Calculated properties

* MgRuO4 [I41md], face: (1 0 0): the study of a magnetic slab (r2SCAN) calculated single-spin-channel gap at the surface of a magnetic metal 0.31 eV